Q: What does HSE06 hybrid DFT give for Na6PBi (R-3m) (+3.6% biaxial strain in the (0001) plane, other dimensions held)?
A: The computed minimum direct band gap is 0.334 eV.

Q: What does PET-OMat-S (machine-learned potential) give for WO3 (P4/nmm) (+2.25% uniaxial strain along [001]) (remark: without LO-TO splitting)?
A: The top zone-centre optical mode is 994 cm⁻¹.